Simulation summary

[r2SCAN+rVV10] SrTiO3(001) (tetragonal, TiO2-terminated), starting from the bare surface, with 5.0 O per square nanometre exchanged for 2 F apiece, surface area of 1.21 nm² per cell (remark: a rebuilt layer, which a real surface needn't reach; from a provisional projection; the slab may be too thin): mean F-Sr ICOHP (added F bonded to 2 Sr and 2 Ti, with at least one of those over 0.6 Å above it) = -0.51 eV, mean F-Sr bond order ICOBI (added F bonded to 2 Sr and 2 Ti, with at least one of those over 0.6 Å above it) = 0.05, mean F-Ti ICOHP (added F bonded to 2 Sr and 2 Ti, with at least one of those over 0.6 Å above it) = -2.20 eV, mean F-Ti bond order ICOBI (added F bonded to 2 Sr and 2 Ti, with at least one of those over 0.6 Å above it) = 0.24